Simulation summary

PBEsol gives rutile-structured TiO2 with 2 lanthanum substituted for titanium and 1 missing oxygen atom per 8 formula units (lowest arrangement found, (001) film at 0% biaxial strain, space group P1, the ideal rutile cell's axes a ≤ b, single domain at 0 K and fixed strain) (remark: the same calculation in r2SCAN+rVV10 missed its lab check; the rutile cell is partly reconstructed; undoped rutile TiO2 comes out much too soft) a minimum principal static relative permittivity of 13.6, a middle principal value of the diagonalised static permittivity tensor of 33.6 and a largest principal component of the total (electronic + ionic) static dielectric tensor of 34.4.

r2SCAN+rVV10 with PBEsol's Born charges and ε∞ predicts that TiO2 anatase ((112) film at +1% biaxial strain, space group C2/c, the ideal anatase cell's axes a ≤ b, single domain at 0 K and fixed strain) (remark: this method missed its lab check) has a minimum principal static relative permittivity of 28.2, a middle principal value of the diagonalised static permittivity tensor of 59.2 and a largest principal component of the total (electronic + ionic) static dielectric tensor of 63.0.

LDA gives perovskite SrTiO3 with 4 La for Sr and 4 Ga for Ti in 8 formula units (one quasi-random cell, stress-free, space group P1, pseudocubic axes a ≤ b ≤ c, single domain at 0 K and fixed strain) (remark: the same calculation in r2SCAN+rVV10 missed its lab check; the cell is polar, so this may be a frozen ferroelectric's response; omits the quantum motion that keeps real SrTiO3 non-polar) a minimum principal static relative permittivity of 42.4, a middle principal value of the diagonalised static permittivity tensor of 52.7 and a largest principal component of the total (electronic + ionic) static dielectric tensor of 60.2.

PBEsol gives a perovskite-type SrTiO3/SrHfO3 superlattice with (110) interfaces (1 and 1 cation planes in turn, stress-free, space group P21, pseudocubic axes a ≤ b, single domain at 0 K and fixed strain) (remark: the same calculation in r2SCAN+rVV10 missed its lab check; the cell is polar, so this may be a frozen ferroelectric's response; omits the quantum motion that keeps real SrTiO3 non-polar) a minimum principal static relative permittivity of 26.3, a middle principal value of the diagonalised static permittivity tensor of 42.1 and a largest principal component of the total (electronic + ionic) static dielectric tensor of 56.0.

PBEsol gives a (101) superlattice of rutile TiO2 and SiO2 (1 and 3 cation planes in turn, stress-free, space group P21, the ideal rutile cell's axes, single domain at 0 K and fixed strain) (remark: the same calculation in r2SCAN+rVV10 missed its lab check; functionals disagree on how polar it is; the cell is polar, so this may be a frozen ferroelectric's response; undoped rutile TiO2 comes out much too soft) a minimum principal static relative permittivity of 14.8, a middle principal value of the diagonalised static permittivity tensor of 44.9 and a largest principal component of the total (electronic + ionic) static dielectric tensor of 46.6.

LDA gives Er-doped rutile TiO2 with 1 Er replacing Ti and 1 interstitial H per 8 formula units (lowest arrangement found, stress-free, space group P1, the ideal rutile cell's axes a ≤ b, single domain at 0 K and fixed strain) (remark: the same calculation in r2SCAN+rVV10 missed its lab check; undoped rutile TiO2 comes out much too soft) a minimum principal static relative permittivity of 35.5, a middle principal value of the diagonalised static permittivity tensor of 76.0 and a largest principal component of the total (electronic + ionic) static dielectric tensor of 97.8.

r2SCAN+rVV10 with PBEsol's Born charges and ε∞ gives (Al, F) co-doped rutile TiO2 with 1 Al replacing Ti and 1 F replacing O in 8 formula units (lowest arrangement found, (101) film clamped to the lattice of RuO2, space group P1, the ideal rutile cell's axes, single domain at 0 K and fixed strain) (remark: this method missed its lab check; for one orientation of the dopants; undoped rutile TiO2 comes out much too soft) a minimum principal static relative permittivity of 63.8, a middle principal value of the diagonalised static permittivity tensor of 86.5 and a largest principal component of the total (electronic + ionic) static dielectric tensor of 107.

LDA gives rutile TiO2 with 2 Ti replaced by Sr and 2 oxygen vacancies in a supercell of 8 formula units (lowest arrangement found, stress-free, space group P1, the ideal rutile cell's axes a ≤ b, single domain at 0 K and fixed strain) (remark: the same calculation in r2SCAN+rVV10 missed its lab check; the rutile cell is probably only metastable; the rutile cell is partly reconstructed; functionals give different forms of the rutile cell; undoped rutile TiO2 comes out much too soft) a minimum principal static relative permittivity of 11.7, a middle principal value of the diagonalised static permittivity tensor of 23.8 and a largest principal component of the total (electronic + ionic) static dielectric tensor of 27.4.

PBEsol predicts that rutile TiO2 with 1 Sc for Ti and 1 F for O in 16 formula units (lowest arrangement found, stress-free, space group Cm, the ideal rutile cell's axes a ≤ b, single domain at 0 K and fixed strain) (remark: the same calculation in r2SCAN+rVV10 missed its lab check; a very soft mode makes the permittivity uncertain along one axis; functionals disagree on how polar it is; the cell is polar, so this may be a frozen ferroelectric's response; undoped rutile TiO2 comes out much too soft) has a minimum principal static relative permittivity of 318, a middle principal value of the diagonalised static permittivity tensor of 600 and a largest principal component of the total (electronic + ionic) static dielectric tensor of 980.

r2SCAN+rVV10 with PBEsol's Born charges and ε∞ gives rutile-structured TiO2 with 2 aluminum substituted for titanium and 1 missing oxygen atom per 16 formula units (lowest arrangement found, (110) film clamped to the lattice of RuO2, space group Cm, the ideal rutile cell's axes a ≤ b, single domain at 0 K and fixed strain) (remark: this method missed its lab check; the rutile cell can't hold a distortion that may lower it; for one orientation of the dopants; the cell is polar, so this may be a frozen ferroelectric's response; undoped rutile TiO2 comes out much too soft) a minimum principal static relative permittivity of 63.1, a middle principal value of the diagonalised static permittivity tensor of 64.8 and a largest principal component of the total (electronic + ionic) static dielectric tensor of 78.8.

r2SCAN+rVV10 with PBEsol's Born charges and ε∞ gives rutile TiO2 with 1 Mg for Ti and 1 O vacancy in 12 formula units (lowest arrangement found, stress-free, space group Pm, the ideal rutile cell's axes a ≤ b, single domain at 0 K and fixed strain) (remark: this method missed its lab check; a very soft mode makes the permittivity uncertain along one axis; the cell is polar, so this may be a frozen ferroelectric's response; undoped rutile TiO2 comes out much too soft) a minimum principal static relative permittivity of 102, a middle principal value of the diagonalised static permittivity tensor of 111 and a largest principal component of the total (electronic + ionic) static dielectric tensor of 331.

LDA predicts that a (001)-oriented TiO2/HfO2 superlattice in the rutile structure (3 and 1 cation planes in turn, stress-free, space group Imma, the ideal rutile cell's axes a ≤ b, single domain at 0 K and fixed strain) (remark: the same calculation in r2SCAN+rVV10 missed its lab check; undoped rutile TiO2 comes out much too soft) has a minimum principal static relative permittivity of 40.0, a middle principal value of the diagonalised static permittivity tensor of 89.3 and a largest principal component of the total (electronic + ionic) static dielectric tensor of 195.

r2SCAN+rVV10 with PBEsol's Born charges and ε∞ predicts that perovskite-phase SrTiO3 with Ba occupying 1 of the Sr sites in 4 formula units ((111) film clamped to the lattice of SrRuO3, space group Pm, pseudocubic axes a ≤ b ≤ c, single domain at 0 K and fixed strain) (remark: this method missed its lab check; functionals disagree over twofold along one direction; functionals disagree on how polar it is; for one orientation of the dopants; the cell is polar, so this may be a frozen ferroelectric's response; omits the quantum motion that keeps real SrTiO3 non-polar) has a minimum principal static relative permittivity of 128, a middle principal value of the diagonalised static permittivity tensor of 227 and a largest principal component of the total (electronic + ionic) static dielectric tensor of 306.

PBEsol gives Ca3Ti2O7 (Ruddlesden-Popper) ((001) film at 0% biaxial strain, space group Cmc21, the ideal Ruddlesden-Popper cell's axes a ≤ b, single domain at 0 K and fixed strain) (remark: the same calculation in r2SCAN+rVV10 missed its lab check; the cell is polar, so this may be a frozen ferroelectric's response) a minimum principal static relative permittivity of 26.8, a middle principal value of the diagonalised static permittivity tensor of 89.3 and a largest principal component of the total (electronic + ionic) static dielectric tensor of 108.

PBEsol gives perovskite BaTiO3 with 1 Al for Ti and 1 F for O in 8 formula units (lowest arrangement found, stress-free, space group Cm, pseudocubic axes a ≤ b ≤ c, single domain at 0 K and fixed strain) (remark: the same calculation in r2SCAN+rVV10 missed its lab check; functionals disagree over twofold along one direction; the cell is polar, so this may be a frozen ferroelectric's response) a minimum principal static relative permittivity of 28.9, a middle principal value of the diagonalised static permittivity tensor of 146 and a largest principal component of the total (electronic + ionic) static dielectric tensor of 187.

LDA predicts that Sr5Ti4O13 (Ruddlesden-Popper) ((001) film at +3% biaxial strain, space group Cmc21, the ideal Ruddlesden-Popper cell's axes a ≤ b, single domain at 0 K and fixed strain) (remark: the same calculation in r2SCAN+rVV10 missed its lab check; the cell is polar, so this may be a frozen ferroelectric's response) has a minimum principal static relative permittivity of 29.2, a middle principal value of the diagonalised static permittivity tensor of 43.9 and a largest principal component of the total (electronic + ionic) static dielectric tensor of 69.0.

PBEsol gives perovskite BaTiO3 ((111) film at 0% biaxial strain, space group Cm, pseudocubic axes a ≤ b ≤ c, single domain at 0 K and fixed strain) (remark: the same calculation in r2SCAN+rVV10 missed its lab check; functionals give different space groups; the cell is polar, so this may be a frozen ferroelectric's response) a minimum principal static relative permittivity of 34.4, a middle principal value of the diagonalised static permittivity tensor of 63.1 and a largest principal component of the total (electronic + ionic) static dielectric tensor of 75.8.

r2SCAN+rVV10 with PBEsol's Born charges and ε∞ gives Ba2TiO4 (Ruddlesden-Popper) ((001) film at 0% biaxial strain, space group Fmm2, the ideal Ruddlesden-Popper cell's axes a ≤ b, single domain at 0 K and fixed strain) (remark: this method missed its lab check; functionals disagree on whether it's polar; the cell is polar, so this may be a frozen ferroelectric's response) a minimum principal static relative permittivity of 19.7, a middle principal value of the diagonalised static permittivity tensor of 79.7 and a largest principal component of the total (electronic + ionic) static dielectric tensor of 132.

PBEsol predicts that a (111) superlattice of perovskite SrTiO3 and SrZrO3 (1 and 1 cation planes in turn, stress-free, space group P21/c, pseudocubic axes a ≤ b ≤ c, single domain at 0 K and fixed strain) (remark: the same calculation in r2SCAN+rVV10 missed its lab check; omits the quantum motion that keeps real SrTiO3 non-polar) has a minimum principal static relative permittivity of 67.9, a middle principal value of the diagonalised static permittivity tensor of 77.7 and a largest principal component of the total (electronic + ionic) static dielectric tensor of 87.8.

LDA gives rutile TiO2 with 1 Be for Ti and 2 Ta for Ti in 8 formula units (lowest arrangement found, stress-free, space group Cm, the ideal rutile cell's axes a ≤ b, single domain at 0 K and fixed strain) (remark: the same calculation in r2SCAN+rVV10 missed its lab check; the rutile cell is partly reconstructed; the cell is polar, so this may be a frozen ferroelectric's response; undoped rutile TiO2 comes out much too soft) a minimum principal static relative permittivity of 51.6, a middle principal value of the diagonalised static permittivity tensor of 51.7 and a largest principal component of the total (electronic + ionic) static dielectric tensor of 104.

LDA predicts that a perovskite-type SrTiO3/BaTiO3 superlattice with (110) interfaces (3 and 1 cation planes in turn, stress-free, space group Pm, pseudocubic axes a ≤ b, single domain at 0 K and fixed strain) (remark: the same calculation in r2SCAN+rVV10 missed its lab check; a very soft mode makes the permittivity uncertain normal to the layers; functionals disagree over twofold along one direction; functionals disagree on how polar it is; the cell is polar, so this may be a frozen ferroelectric's response; omits the quantum motion that keeps real SrTiO3 non-polar) has a minimum principal static relative permittivity of 458, a middle principal value of the diagonalised static permittivity tensor of 1120 and a largest principal component of the total (electronic + ionic) static dielectric tensor of 1840.

r2SCAN+rVV10 with PBEsol's Born charges and ε∞ predicts that the perovskite phase of PbTiO3 ((001) film at -1% biaxial strain, space group P4mm, pseudocubic axes a ≤ b, single domain at 0 K and fixed strain) (remark: this method missed its lab check; functionals disagree over twofold along one direction; functionals give different space groups; the cell is polar, so this may be a frozen ferroelectric's response) has a minimum principal static relative permittivity of 29.8, a middle principal value of the diagonalised static permittivity tensor of 410 and a largest principal component of the total (electronic + ionic) static dielectric tensor of 410.

LDA gives Ga/F co-doped SrHfO3 perovskite (1 Ga replacing Hf and 1 F replacing O per 8 f.u.) (lowest arrangement found, stress-free, space group P1, pseudocubic axes a ≤ b ≤ c, single domain at 0 K and fixed strain) (remark: the same calculation in r2SCAN+rVV10 missed its lab check) a minimum principal static relative permittivity of 22.6, a middle principal value of the diagonalised static permittivity tensor of 24.6 and a largest principal component of the total (electronic + ionic) static dielectric tensor of 30.8.

PBEsol predicts that perovskite-phase SrTiO3 with Ca occupying 4 of the Sr sites in 8 formula units (one quasi-random cell, (001) film clamped to the lattice of SrMoO3, space group Pm, pseudocubic axes a ≤ b, single domain at 0 K and fixed strain) (remark: the same calculation in r2SCAN+rVV10 missed its lab check; the perovskite cell's tilts and polarity may come from its cation order; for one orientation of the dopants; the cell is polar, so this may be a frozen ferroelectric's response; omits the quantum motion that keeps real SrTiO3 non-polar) has a minimum principal static relative permittivity of 27.8, a middle principal value of the diagonalised static permittivity tensor of 58.2 and a largest principal component of the total (electronic + ionic) static dielectric tensor of 65.8.

PBEsol gives a (110)-stacked superlattice of MgO and BeO, both in the sodium chloride structure (3 and 1 cation planes in turn, stress-free, space group Pm, pseudocubic axes a ≤ b, single domain at 0 K and fixed strain) (remark: not checked against measurements; r2SCAN+rVV10 misses the rise in permittivity seen in real (Be,Mg)O films) a minimum principal static relative permittivity of 8.48, a middle principal value of the diagonalised static permittivity tensor of 9.06 and a largest principal component of the total (electronic + ionic) static dielectric tensor of 11.1.

LDA predicts that SrTiO3 (perovskite, 4 f.u.) with 1 Bi-for-Sr and 1 Na-for-Sr substitutions (lowest arrangement found, stress-free, space group Pm, pseudocubic axes a ≤ b ≤ c, single domain at 0 K and fixed strain) (remark: the same calculation in r2SCAN+rVV10 missed its lab check; the cell is polar, so this may be a frozen ferroelectric's response; omits the quantum motion that keeps real SrTiO3 non-polar) has a minimum principal static relative permittivity of 43.1, a middle principal value of the diagonalised static permittivity tensor of 107 and a largest principal component of the total (electronic + ionic) static dielectric tensor of 125.

PBEsol gives the 8-formula-unit anatase TiO2 cell containing 2 Gd_Ti and 1 oxygen vacancy (V_O) (lowest arrangement found, stress-free, space group P1, the ideal anatase cell's axes a ≤ b, single domain at 0 K and fixed strain) (remark: the same calculation in r2SCAN+rVV10 missed its lab check; the anatase cell is probably only metastable; the anatase cell is partly reconstructed) a minimum principal static relative permittivity of 18.1, a middle principal value of the diagonalised static permittivity tensor of 22.5 and a largest principal component of the total (electronic + ionic) static dielectric tensor of 26.8.

r2SCAN+rVV10 with PBEsol's Born charges and ε∞ predicts that Y-doped anatase TiO2 with 1 Y on the Ti sublattice and 1 H at interstitial sites per 8 f.u. (lowest arrangement found, stress-free, space group P1, the ideal anatase cell's axes a ≤ b, single domain at 0 K and fixed strain) (remark: this method missed its lab check; functionals disagree over twofold along one direction; the cell is polar, so this may be a frozen ferroelectric's response) has a minimum principal static relative permittivity of 23.8, a middle principal value of the diagonalised static permittivity tensor of 41.1 and a largest principal component of the total (electronic + ionic) static dielectric tensor of 104.

r2SCAN+rVV10 with PBEsol's Born charges and ε∞ predicts that rutile TiO2 with 6 Ti replaced by Sn in a supercell of 8 formula units (one quasi-random cell, stress-free, space group Cm, the ideal rutile cell's axes a ≤ b, single domain at 0 K and fixed strain) (remark: this method missed its lab check; functionals disagree over twofold along one direction; functionals disagree on whether it's polar; the cell is polar, so this may be a frozen ferroelectric's response; undoped rutile TiO2 comes out much too soft) has a minimum principal static relative permittivity of 17.0, a middle principal value of the diagonalised static permittivity tensor of 20.7 and a largest principal component of the total (electronic + ionic) static dielectric tensor of 119.

LDA gives perovskite-phase BaTiO3 with Ba and O vacancies (1 and 1, respectively, per 8 formula units) (lowest arrangement found, stress-free, space group Cm, pseudocubic axes a ≤ b ≤ c, single domain at 0 K and fixed strain) (remark: the same calculation in r2SCAN+rVV10 missed its lab check; the cell is polar, so this may be a frozen ferroelectric's response) a minimum principal static relative permittivity of 29.4, a middle principal value of the diagonalised static permittivity tensor of 142 and a largest principal component of the total (electronic + ionic) static dielectric tensor of 153.

LDA gives SrTiO3 (perovskite, 4 f.u.) with 1 Zn-for-Ti and 2 Ta-for-Ti substitutions (lowest arrangement found, stress-free, space group P-1, pseudocubic axes a ≤ b ≤ c, single domain at 0 K and fixed strain) (remark: the same calculation in r2SCAN+rVV10 missed its lab check; functionals disagree over twofold along one direction; functionals disagree on whether it's polar; omits the quantum motion that keeps real SrTiO3 non-polar) a minimum principal static relative permittivity of 113, a middle principal value of the diagonalised static permittivity tensor of 123 and a largest principal component of the total (electronic + ionic) static dielectric tensor of 208.

LDA gives rutile-type TiO2 with 1 Al and 1 P substituted on the Ti sublattice per 8-formula-unit cell (lowest arrangement found, stress-free, space group P1, the ideal rutile cell's axes a ≤ b, single domain at 0 K and fixed strain) (remark: the same calculation in r2SCAN+rVV10 missed its lab check; the cell is polar, so this may be a frozen ferroelectric's response; undoped rutile TiO2 comes out much too soft) a minimum principal static relative permittivity of 26.1, a middle principal value of the diagonalised static permittivity tensor of 47.0 and a largest principal component of the total (electronic + ionic) static dielectric tensor of 52.2.